Computed values

crystal	system	method	remark	result
the reaction RuCl4* + Al* → RuCl3* + AlCl* on Ru(0001)	-	harmonic transition-state theory on RPBE//rev-vdW-DF2	further bonds break past the saddle	log10 of the forward rate constant in s⁻¹ (200 °C, per site at unit coverages) 8.9; log10 of the forward rate constant in s⁻¹ (300 °C, per site at unit coverages) 9.5; log10 of the forward rate constant in s⁻¹ (400 °C, per site at unit coverages) 10.0; log10 of the backward rate constant in s⁻¹ (300 °C, per site at unit coverages) 1.2
CHCCHCO(a) → CHCCHC(a) + O(a) on the Rh(111) facet	-	harmonic transition-state theory on optB88-vdW//rev-vdW-DF2	the same calculation in rev-vdW-DF2 missed its lab check on barriers	log10 of the forward rate constant in s⁻¹ (200 °C) -5.0; log10 of the forward rate constant in s⁻¹ (300 °C) -1.9; log10 of the forward rate constant in s⁻¹ (400 °C) 0.3; log10 of the backward rate constant in s⁻¹ (300 °C, per site at unit coverages) -0.3; log10 of the reaction probability per collision from the gas (300 °C) 0.0
reaction Mo((CH3)3CN)2(N(CH3)2)2* + O* → Mo((CH3)3CN)2(CH3NCH2)(N(CH3)2)* + OH* on Mo(321)	-	harmonic transition-state theory on optB88-vdW//rev-vdW-DF2	the same calculation in rev-vdW-DF2 missed its lab check on barriers; only an estimate, as no saddle converged	log10 of the forward rate constant in s⁻¹ (200 °C, per site at unit coverages) 0.6; log10 of the forward rate constant in s⁻¹ (300 °C, per site at unit coverages) 2.6; log10 of the forward rate constant in s⁻¹ (400 °C, per site at unit coverages) 3.9; log10 of the backward rate constant in s⁻¹ (300 °C, per site at unit coverages) -2.0
the reaction Ir(cyclo[C(CHCH3)CHCHCHCH])(chd)* → Ir(chd)* + cyclo[C(CHCH3)CHCHCHCH]* on Ir(111)	chd: 1,3-cyclohexadiene	harmonic transition-state theory on optB88-vdW//rev-vdW-DF2	the same calculation in rev-vdW-DF2 missed its lab check on barriers	log10 of the forward rate constant in s⁻¹ (200 °C) 8.8; log10 of the forward rate constant in s⁻¹ (300 °C) 9.8; log10 of the forward rate constant in s⁻¹ (400 °C) 10.5; log10 of the backward rate constant in s⁻¹ (300 °C, per site at unit coverages) 4.2